* YRhAu2 (P4/mmm, no. 123): optB86b-vdW volume 18.0 Å³/atom
* BiS2 (bismuth disulfide) (C2/c, no. 15): HSE06 computed smallest direct gap 1.167 eV
* PtNiO4 (P2/m, no. 10): vdW-DF-cx formation energy -0.69 eV/atom
* Sn2Pt2S7Te (Cm, no. 8): LDA mean electron effective mass 0.38 m_e